optB86b-vdW on r2SCAN geometries run on WC (space group P-6m2, hexagonal), Sc dissolved, rich limits set by the pure elements or spontaneous vacancies, ignoring other compounds (remark: the same calculation in r2SCAN missed its lab check; may not be converged with the cell's size; this route is in doubt) finished: equilibrium activation energy Q for diffusion via W vacancies in the W-rich limit, measured from its lowest-energy site = 9.74 eV, equilibrium Ea for W-vacancy-assisted diffusion from the ground-state site, C-rich = 9.25 eV
PBEsol on rescaled r2SCAN geometries run on Al (space group Fm-3m), He trapped at a vacancy (remark: not checked against measurements) finished: base-10 logarithm of the number of vacancies per host atom needed to bind half of the helium atoms at 100 °C = -32.6, base-10 logarithm of the number of vacancies per host atom needed to bind half of the helium atoms at 400 °C = -18.1, base-10 logarithm of the number of vacancies per host atom needed to bind half of the helium atoms at 800 °C = -11.2